First-principles data

Calculations on orthorhombic Rb<sub>3</sub>Na<sub>2</sub>Hg<sub>9</sub> [No. 71] with DFT (r2SCAN) yield a density of 7.97 g/cm³, an energy above competing phases of 18 meV/atom, a cohesive energy of 0.88 eV/atom and a states at Fermi level of 0.44 per eV per atom.
Calculations on SiC3 [F-43m] with DFT (r2SCAN) yield a density of 1.86 g/cm³, an energy above competing phases of 1086 meV/atom and a cohesive energy of 5.94 eV/atom.
With r2SCAN+rVV10, we obtain for orthorhombic ordered Mg<sub>0.5</sub>Hg<sub>0.5</sub>Sb<sub>2</sub> [No. 22] a density of 6.30 g/cm³, an energy above competing phases of 72 meV/atom and a cohesive energy of 2.35 eV/atom.
Calculations on Na2UF6 [P-3] with r2SCAN+U yield a density of 5.75 g/cm³ and an energy above competing phases of -26 meV/atom. In experiments on Na2UF6 (α, disordered fluorite type, Fm-3m), the density is 5.08 g/cm³ (X-ray density, X-ray diffraction).
With rev-vdW-DF2, we obtain for rhombohedral boron monosulfide (BS) [No. 166] a density of 2.60 g/cm³ and an energy above competing phases of -58 meV/atom.
Calculations on cubic Ba<sub>3</sub>LaV<sub>2</sub>Mo<sub>2</sub>O<sub>12</sub> [No. 224] with DFT (r2SCAN) yield a density of 6.75 g/cm³, an energy above competing phases of 50 meV/atom, a cohesive energy of 6.12 eV/atom and a states at Fermi level of 0.23 per eV per atom.
Calculations on orthorhombic Nd<sub>3</sub>WCr<sub>2</sub>B<sub>12</sub> [No. 65] with DFT (r2SCAN) yield a density of 7.28 g/cm³, an energy above competing phases of 5 meV/atom and a states at Fermi level of 0.07 per eV per atom.
Calculations on rhombohedral MgNbO<sub>3</sub> [No. 161] with DFT (r2SCAN) yield a density of 4.95 g/cm³, an energy above competing phases of 127 meV/atom, a cohesive energy of 6.12 eV/atom and a states at Fermi level of 0.16 per eV per atom.
With r2SCAN+D4, we obtain for CdSb2Br2 [R-3m] a density of 5.21 g/cm³ and an energy above competing phases of 37 meV/atom.
With DFT (r2SCAN), we obtain for tetragonal La<sub>4</sub>Al<sub>3</sub>O<sub>10</sub> [No. 139] a density of 6.68 g/cm³, an energy above competing phases of 46 meV/atom, a cohesive energy of 6.75 eV/atom and a states at Fermi level of 0.14 per eV per atom.
With r2SCAN+U, we obtain for tetragonal MgNi<sub>3</sub>O<sub>4</sub> [No. 139] a density of 5.99 g/cm³ and an energy above competing phases of -2 meV/atom.
With DFT (r2SCAN), we obtain for tetragonal SrGa<sub>5</sub>Si [No. 123] a density of 4.87 g/cm³, an energy above competing phases of 364 meV/atom, a cohesive energy of 2.93 eV/atom and a states at Fermi level of 0.29 per eV per atom.